DFT results

Mg2Hg2Se2TeS in No. 6 by GGA-PBE -> modulus of rigidity (Hill average) 14.10 GPa, Hill-averaged Young's modulus 38.00 GPa, maximum zone-centre phonon frequency ω_max of the modelled cell 285.1 cm^-1
Mg2InGa3O8 in No. 166 by GGA-PBEsol -> modulus of rigidity (Hill average) 72.32 GPa, Hill-averaged Young's modulus 189.2 GPa, elastic stiffness constant C11 273.9 GPa, elastic stiffness constant C12 114.6 GPa, elastic stiffness constant C13 98.32 GPa, elastic stiffness constant C33 310.4 GPa
Co4Pt2Ni in No. 12 by MACE-MPA-0 (machine-learned potential) -> modulus of rigidity (Hill average) 93.99 GPa, Hill-averaged Young's modulus 246.9 GPa, ν_VRH 0.313, isotropic aggregate VP 5.175 km s⁻¹, speed of sound (shear waves, polycrystal) 2.698 km s⁻¹, Debye temperature derived from elastic moduli 386.5 K
ordered Ge0.5Si0.5P in No. 8 by PET-OMat-S+D3(BJ) (machine-learned potential) -> modulus of rigidity (Hill average) 27.38 GPa, Hill-averaged Young's modulus 62.46 GPa
Nb2GeSe in No. 44 by PET-MAD-S 1.6 (machine-learned potential) -> modulus of rigidity (Hill average) 87.79 GPa, Hill-averaged Young's modulus 220.5 GPa, ν_VRH 0.256, isotropic aggregate VP 5.809 km s⁻¹, speed of sound (shear waves, polycrystal) 3.327 km s⁻¹, Debye temperature derived from elastic moduli 422.6 K
Mg2Cd2SeTe3 in No. 8 by GGA-PBEsol -> modulus of rigidity (Hill average) 12.55 GPa, Hill-averaged Young's modulus 34.13 GPa, ν_VRH 0.359
CsK3I2Br2 in No. 139 by vdW-DF -> modulus of rigidity (Hill average) 7.71 GPa, Hill-averaged Young's modulus 19.95 GPa, elastic stiffness constant C11 36.72 GPa, elastic stiffness constant C12 5.45 GPa, elastic stiffness constant C13 5.76 GPa, elastic stiffness constant C33 38.17 GPa
MoGeSi in No. 12 by MACE-MPA-0 (machine-learned potential) -> modulus of rigidity (Hill average) 148.0 GPa, Hill-averaged Young's modulus 352.1 GPa, ν_VRH 0.190, isotropic aggregate VP 7.172 km s⁻¹, speed of sound (shear waves, polycrystal) 4.438 km s⁻¹, Debye temperature derived from elastic moduli 597.7 K